Crystal	Symmetry	System	Method	Result
Y3ZrO6	R-3	(21-34) surface	r²SCAN+rVV10	surface energy γ 1.26 J m⁻²
GaCuTeS	Cc	-	DD-r²SCANH with spin-orbit coupling	difference between the lowest direct and fundamental band gaps (E_dir − Eg) in DD-r2SCANH 0.00 eV